First-principles data

## Au4In3Sn3Sb2 (Cm), neutral Sn-on-In antisite (site 3 of 3), 36-atom cell
DFT (r2SCAN) results
average outward relaxation of the first-neighbor shell around the defect: 0.022 angstrom
maximum atomic displacement in the host lattice: 0.073 angstrom

## Tl₂SeBr₆ (I4/m, #87), neutral Tl vacancy (V_Tl), 36-atom cell
DFT (r2SCAN) results
average outward relaxation of the first-neighbor shell around the defect: 0.036 angstrom
maximum atomic displacement in the host lattice: 0.117 angstrom

## InCuSiSe₄ (I4̄, #82), neutral In antisite on the Cu site (In_Cu), 35-atom cell
DFT (r2SCAN) results
average outward relaxation of the first-neighbor shell around the defect: 0.499 angstrom
maximum atomic displacement in the host lattice: 0.529 angstrom

## indium gallium aluminum arsenide In₃Ga₃AlAs₇ (P1, #1), neutral As vacancy (V_As) (site 4 of 7), 28-atom cell
DFT (r2SCAN) results
average outward relaxation of the first-neighbor shell around the defect: -0.171 angstrom
maximum atomic displacement in the host lattice: 0.946 angstrom

## intermetallic Nb₆MnAl (Pm3̄, #200), neutral Mn vacancy (V_Mn), 32-atom cell
DFT-PBEsol results
average outward relaxation of the first-neighbor shell around the defect: 0.056 angstrom
maximum atomic displacement in the host lattice: 0.061 angstrom

## intermetallic CaMg₂LaAg₄ (R3̄m, #166), neutral Ca vacancy (V_Ca), 32-atom cell
DFT (r2SCAN) results
average outward relaxation of the first-neighbor shell around the defect: -0.610 angstrom
maximum atomic displacement in the host lattice: 1.170 angstrom

## Al2PAs (R-3m), neutral As vacancy, 32-atom cell
DFT (r2SCAN) results
average outward relaxation of the first-neighbor shell around the defect: 0.157 angstrom
maximum atomic displacement in the host lattice: 0.179 angstrom

## intermetallic FeIrGa (P6̄2m, #189), neutral Fe vacancy (V_Fe), 27-atom cell
DFT (r2SCAN) results
average outward relaxation of the first-neighbor shell around the defect: -0.028 angstrom
maximum atomic displacement in the host lattice: 0.176 angstrom

## Ga₂CdSiO₆ (P3̄m1, #164), neutral Ga antisite on the Si site (Ga_Si), 40-atom cell
DFT (r2SCAN) results
average outward relaxation of the first-neighbor shell around the defect: 0.134 angstrom
maximum atomic displacement in the host lattice: 0.154 angstrom

## aluminum titanium tantalum oxide AlTiTaO₆ (P4₂nm, #102), neutral Al vacancy (V_Al), 36-atom cell
DFT (r2SCAN) results
average outward relaxation of the first-neighbor shell around the defect: 0.159 angstrom
maximum atomic displacement in the host lattice: 0.257 angstrom

## indium gallium aluminum nitride InGaAl₂N₄ (Amm2, #38), neutral In vacancy (V_In), 32-atom cell
DFT (r2SCAN) results
average outward relaxation of the first-neighbor shell around the defect: 0.043 angstrom
maximum atomic displacement in the host lattice: 0.111 angstrom

## intermetallic Ta₁₂V (R3̄m, #166), neutral Ta vacancy (Vac_Ta) (16-fold site), 52-atom cell
DFT (r2SCAN) results
average outward relaxation of the first-neighbor shell around the defect: 0.038 angstrom
maximum atomic displacement in the host lattice: 0.177 angstrom

## La₈Ge₃Se₅ (R3̄m, #166), neutral Se vacancy (V_Se) (site 3 of 3), 32-atom cell
DFT (r2SCAN) results
average outward relaxation of the first-neighbor shell around the defect: 0.021 angstrom
maximum atomic displacement in the host lattice: 0.039 angstrom

## iridium palladium germanide IrPdGe₂ (Pmn2₁, #31), neutral Ge antisite on the Pd site (Ge_Pd), 32-atom cell
DFT (r2SCAN) results
average outward relaxation of the first-neighbor shell around the defect: 0.030 angstrom
maximum atomic displacement in the host lattice: 0.186 angstrom

## Pt2SSe (P-4m2), neutral S vacancy, 32-atom cell
DFT (r2SCAN) results
average outward relaxation of the first-neighbor shell around the defect: -0.091 angstrom
maximum atomic displacement in the host lattice: 0.096 angstrom

## sodium strontium tantalum oxide NaSr₂Ta₃O₉ (P3̄m1, #164), neutral Na antisite on the Ta site (Na_Ta) (site 2 of 2), 30-atom cell
DFT-PBEsol results
average outward relaxation of the first-neighbor shell around the defect: 0.135 angstrom
maximum atomic displacement in the host lattice: 0.253 angstrom

## NbFeNiGa (I-4m2), neutral Ni vacancy, 32-atom cell
DFT (r2SCAN) results
average outward relaxation of the first-neighbor shell around the defect: -0.024 angstrom
maximum atomic displacement in the host lattice: 0.185 angstrom

## Ti3Pd5 (Ibam), neutral Ti vacancy (next to 10 Pd and 2 Ti), 32-atom cell
DFT (r2SCAN) results
average outward relaxation of the first-neighbor shell around the defect: -0.005 angstrom
maximum atomic displacement in the host lattice: 0.212 angstrom

## titanium vanadium oxide TiVO₄ (Pnc2, #30), neutral O vacancy (Vac_O) (next to 1 Ti and 2 V), 24-atom cell
DFT (r2SCAN) results
average outward relaxation of the first-neighbor shell around the defect: 0.199 angstrom
maximum atomic displacement in the host lattice: 0.298 angstrom

## yttrium iridium rhodium boride Y₂Ir₄RhB₄ (Fmmm, #69), neutral Ir vacancy (V_Ir) (site 2 of 2), 33-atom cell
DFT (r2SCAN) results
average outward relaxation of the first-neighbor shell around the defect: -0.107 angstrom
maximum atomic displacement in the host lattice: 0.204 angstrom

## In4Ga2As3Sb3 (Pm), neutral Ga-on-As antisite (site 2 of 3), 24-atom cell
DFT-PBEsol results
average outward relaxation of the first-neighbor shell around the defect: -0.055 angstrom
maximum atomic displacement in the host lattice: 0.282 angstrom

## hafnium zirconium molybdenum nitride HfZr₂MoN₄ (P3m1, #156), neutral Hf vacancy (V_Hf), 32-atom cell
DFT (r2SCAN) results
average outward relaxation of the first-neighbor shell around the defect: 0.097 angstrom
maximum atomic displacement in the host lattice: 0.123 angstrom

## intermetallic Mn₅Al (Cmmm, #65), neutral Mn vacancy (V_Mn) (site 2 of 3), 36-atom cell
DFT-PBEsol results
remark: doubtful
average outward relaxation of the first-neighbor shell around the defect: -0.091 angstrom
maximum atomic displacement in the host lattice: 0.186 angstrom

## Hf2ZrCr2N5 (R-3m), neutral N vacancy (next to 6 Cr), 40-atom cell
DFT-PBEsol results
average outward relaxation of the first-neighbor shell around the defect: 0.063 angstrom
maximum atomic displacement in the host lattice: 0.067 angstrom

## gold silver telluride Au₂AgTe₄ (C2/c, #15), neutral Au antisite on the Ag site (Au_Ag), 28-atom cell
DFT (r2SCAN) results
average outward relaxation of the first-neighbor shell around the defect: -0.090 angstrom
maximum atomic displacement in the host lattice: 0.092 angstrom

## intermetallic RuRhPt₂Al₄ (P4mm, #99), neutral Al vacancy (V_Al) (next to 6 Al, 4 Pt and 4 Ru), 32-atom cell
DFT (r2SCAN) results
average outward relaxation of the first-neighbor shell around the defect: -0.022 angstrom
maximum atomic displacement in the host lattice: 0.088 angstrom

## Ag6InAl (R-3), neutral In-on-Al antisite, 32-atom cell
DFT (r2SCAN) results
average outward relaxation of the first-neighbor shell around the defect: 0.134 angstrom
maximum atomic displacement in the host lattice: 0.171 angstrom

## cobalt palladium nitride Co₃PdN (Pm3̄m, #221), neutral N vacancy (V_N), 40-atom cell
DFT (r2SCAN) results
average outward relaxation of the first-neighbor shell around the defect: -0.129 angstrom
maximum atomic displacement in the host lattice: 0.129 angstrom

## CaIrO3-type manganese metagermanate, neutral Ge vacancy (V_Ge), 30-atom cell
DFT (r2SCAN) results
remark: not the ground state
average outward relaxation of the first-neighbor shell around the defect: 0.243 angstrom
maximum atomic displacement in the host lattice: 0.370 angstrom

## intermetallic ScPt₉Sn₂ (P4/mmm, #123), neutral Pt vacancy (V_Pt) (site 3 of 4), 24-atom cell
DFT (r2SCAN) results
average outward relaxation of the first-neighbor shell around the defect: -0.026 angstrom
maximum atomic displacement in the host lattice: 0.054 angstrom

## cobalt tin antimonide Co₄SnSb₁₂ (Im3̄, #204), neutral Sb antisite on the Co site (Sb_Co), 34-atom cell
DFT (r2SCAN) results
average outward relaxation of the first-neighbor shell around the defect: 0.306 angstrom
maximum atomic displacement in the host lattice: 0.324 angstrom

## Mo₃TiS₄Se₄ (P3m1, #156), neutral S vacancy (V_S) (site 1 of 4), 36-atom cell
r²SCAN+D3(BJ) results
average outward relaxation of the first-neighbor shell around the defect: 0.031 angstrom
maximum atomic displacement in the host lattice: 0.132 angstrom